Calculated properties

DFT (LDA) gives sodium hexafluoroiridate(IV) (Na₂IrF₆) (P-31m) a density of states within about 0.2 eV of the Fermi energy of 0.840 states/eV per atom, a spin polarization around the Fermi energy of -87.25 % and a largest atomic spin magnetic moment of 0.582 μ_B.
DFT-r2SCAN predicts that Ni₃Li₃Ga₂ (Pmmm) has a density of states within about 0.2 eV of the Fermi energy of 0.393 states/eV per atom.
HSEsol predicts that Ir₃Pd (Pmmn) has a density of states within about 0.2 eV of the Fermi energy of 1.005 states/eV per atom.
DFT (LDA) gives MnGa₂Al₆ (P-62m) (uniaxially strained by +2% along [0001], zero transverse strain) (remark: doubtful) a density of states within about 0.2 eV of the Fermi energy of 0.344 states/eV per atom.
DFT-r2SCAN gives PdNi₃B₂ (Fmm2) ([100] axis strained uniaxially by +2%) a density of states within about 0.2 eV of the Fermi energy of 0.530 states/eV per atom, an energy relative to the unstrained structure of 2.734 meV/atom and a σ (uniaxial, tension positive) of 4.805 GPa.
SCAN+rVV10 predicts that Cu2Au3Sn (Cmmm) has a density of states within about 0.2 eV of the Fermi energy of 0.285 states/eV per atom.
DFT (LDA) predicts that Nb₂SiSTe (P3m1) has a density of states within about 0.2 eV of the Fermi energy of 0.340 states/eV per atom.
DFT-PBEsol predicts that Mo₅Mn₃ (P4/mmm) has a density of states within about 0.2 eV of the Fermi energy of 1.286 states/eV per atom, a spin polarization around the Fermi energy of 45.97 % and a largest atomic spin magnetic moment of 1.159 μ_B.
DFT-HSE06 predicts that TiMo₂Si₂C₅ (P3m1) has a density of states within about 0.2 eV of the Fermi energy of 0.265 states/eV per atom.
DFT-r2SCAN predicts that W₆NiGa (Pm-3) has a density of states within about 0.2 eV of the Fermi energy of 0.527 states/eV per atom.
DFT-PBEsol predicts that CoNi3Ge2 (P4mm) (on the lattice of PtNi3Ge2) has a density of states within about 0.2 eV of the Fermi energy of 0.788 states/eV per atom, a spin polarization around the Fermi energy of -16.17 % and a largest atomic spin magnetic moment of 0.166 μ_B.
DFT-r2SCAN predicts that CeRu₂CP (Cmcm) (+2.25% biaxial strain parallel to (001), zero out-of-plane strain) has a density of states within about 0.2 eV of the Fermi energy of 1.146 states/eV per atom, an energy relative to the unstrained structure of 19.92 meV/atom and a mean in-plane stress (negative in compression) of 9.157 GPa.
r2SCAN+rVV10 predicts that FeV₂S₆ (C2/m) (remark: doubtful) has a density of states within about 0.2 eV of the Fermi energy of 0.330 states/eV per atom.
OFR2 gives HfPdGa (P-62m) (remark: doubtful) a density of states within about 0.2 eV of the Fermi energy of 0.329 states/eV per atom.
r2SCAN-L predicts that Mg₃TiRh₄ (P4/mmm) ([001] axis strained uniaxially by +2.4%) has a density of states within about 0.2 eV of the Fermi energy of 0.393 states/eV per atom and a σ (uniaxial, tension positive) of 2.986 GPa.
DFT-PBEsol predicts that MnFe (P-6m2) (P-6m2 ordering, 56% unlike pairs) has a density of states within about 0.2 eV of the Fermi energy of 1.226 states/eV per atom.